Computed values

compound	space group	system	experiment	theory	remark	result
C₁₆H₁₀ZnN₄O₂	P-1	under an applied pressure of 2 GPa	-	r2SCAN+D3(BJ)	-	harmonic average of the effective mass of holes over crystal directions 1.821 m_e
WTiTa2O8	Cm	on the lattice of WTiV2O8	-	DFT (r2SCAN)	-	density of states within about 0.4 eV of the Fermi energy 0.174 states/eV per atom
AlNF	C2/m	-	-	rVV10	doubtful	CBM effective mass 0.67 m_e
TiCu₇	P-6m2	-	-	DFT (PBEsol)	-	cell volume per atom 12.0 A^3/atom
MoAl₂	I4/mmm	fixed CoAl₂ cell	unstrained MoAl2 (phase not stated): band gap = 0 eV (metallic, no gap)	MS-B86bl	-	computed E_gap 0.00 eV
Nb₆MnTl	Pm-3	-	-	DFT (PBEsol)	without LO-TO splitting	highest-frequency Γ mode without LO–TO splitting 280 cm^-1
Fe₃SnCd₂	P4/mmm	-	-	DFT (PBEsol)	-	density of states within about 0.2 eV of the Fermi energy 1.173 states/eV per atom; degree of spin polarisation around E_F -64.17 %; highest spin moment of any atom 2.646 μ_B; μ_orb of the most magnetic element 0.098 μ_B
Al₅NAs₂Sb₂	Cm	under an applied pressure of 2 GPa	-	DFT (PBEsol)	-	cell volume per atom 22.1 A^3/atom
V₆CrRu	Cmmm	under an applied pressure of 5 GPa	-	hybrid DFT (HSE06)	-	computed E_gap 0.00 eV
CdFeRh4Al2	P4/mmm	-	-	optB88-vdW	-	total magnetic moment per atom 0.55 μB per atom
C₂₀H₁₀N₂	P-1	-	-	SCC-DFTB+LJ (tight binding)	-	computed E_gap 1.50 eV
Fe2Rh8Zn2SnPb3	I4/mmm	+0.8% uniaxial strain along [001]	-	HSE12s	doubtful: the run may have ended in a false, metastable or unconverged electronic or spin state	density of states within about 0.4 eV of the Fermi energy 0.294 states/eV per atom; degree of spin polarisation around E_F -28.04 %; highest spin moment of any atom 3.812 μ_B
MnFeCoNi5	Amm2	-	-	DFT-LDA	doubtful: it includes the strain energy of another functional's geometry	formation energy per atom 0.02 eV atom⁻¹
SnMg5Se4Te2	P3m1	-	-	DFT (PBEsol)	-	formation energy per atom -0.89 eV atom⁻¹
Sr₂LuAsO₆	C2/m	-	-	MACE-MPA-0 (machine-learned potential)	-	formation energy per atom -2.81 eV atom⁻¹
C₂₀H₄₆N₂O₂Zn₂	P-1	-	-	rVV10	doubtful: the cell isn't fully relaxed	formation energy per atom -0.24 eV atom⁻¹
PS2	P-3m1	on the lattice of AsS2	-	rev-vdW-DF2	-	elastic Debye temperature θ_D 297.0 K
ZnIn₂	Fm-3m	-	-	DFT (PBEsol)	without LO-TO splitting	highest-frequency Γ mode without LO–TO splitting 138 cm^-1
Ga2Te5	I4/m	+3% uniaxial strain along [100], other dimensions held	-	PET-OMat-S+D3(BJ) (machine-learned potential)	-	energy relative to the unstrained structure 3.940 meV atom⁻¹; uniaxial stress (tension positive) 1.297 GPa
BiRhF₆	R-3	-	-	hybrid DFT (HSE06)	-	c-axis length 14.69 Å; density 5.448 g/cm3; mean nearest-neighbour (NN) spacing 2.011 Å
C4H12F4O2Te2Pb2	P-1	at 4.5 GPa	-	r2SCAN+rVV10	-	lattice parameter a 5.671 Å; length of lattice vector b 6.957 Å; c-axis length 7.466 Å; density 5.298 g/cm3; mean nearest-neighbour (NN) spacing 1.452 Å; d_avg (Te site to first-shell neighbours) 1.888 Å
Al₇P₂As₃Sb₂	Cm	fixed Ga₇P₂As₃Sb₂ cell	-	DFT (PBEsol)	-	CBM effective mass 0.33 m_e
SrCaPtCuAl₄	C2	C2 configuration	-	hybrid DFT (HSE06)	-	density of states within about 0.4 eV of the Fermi energy 0.353 states/eV per atom
Ca₃Al₂In₄	C2/m	-	-	DFT (r2SCAN)	doubtful: this method may have relaxed the cell to another structure than the given one	cell volume per atom 26.0 A^3/atom
TaAl₂O₄	Imma	fixed TaGa₂O₄ cell	-	DFT (PBEsol)	-	density of states within about 0.4 eV of the Fermi energy 0.518 states/eV per atom
Cu₆In₂SnSb	Pmm2	-	-	DFT (r2SCAN)	-	density of states within about 0.2 eV of the Fermi energy 0.294 states/eV per atom
Sr₂In₂Bi	Cmmm	-	-	DFT (r2SCAN)	-	density of states within about 0.2 eV of the Fermi energy 0.427 states/eV per atom
LiNbIrTl	F-43m	-	-	vdW-DF-C09	without LO-TO splitting	highest-frequency Γ mode without LO–TO splitting 396 cm^-1
HgZn3S2Te2	R3m	-	-	Stillinger-Weber (force field)	-	shear modulus (VRH average) 27.17 GPa; Hill-averaged Young's modulus 73.84 GPa; elastic stiffness c11 143.8 GPa; elastic stiffness c12 76.82 GPa; elastic stiffness c13 61.51 GPa; elastic stiffness c33 109.6 GPa
MgSn₂Sb₂	R-3m	fixed MgSn₂As₂ cell	-	DFT (r2SCAN)	-	mean nearest-neighbour (NN) spacing 2.851 Å; mean bond length between the Sb site and its 6 nearest neighbours 2.857 Å
Mg₂PN₃	Cmce	-	-	DSH	-	computed E_g^dir 5.183 eV
Cs₂InBiI₆	Fm-3m	ε_biax = +3% in the (111) plane	-	hybrid DFT (HSE06)	-	lattice parameter a 12.77 Å; density 4.322 g/cm3; mean nearest-neighbour (NN) spacing 3.336 Å; minimum distance from Bi to its nearest neighbors 3.082 Å; maximum first-shell Bi–neighbour separation r_max 3.082 Å; ε_zz (z normal to the (111) plane) -3.221 %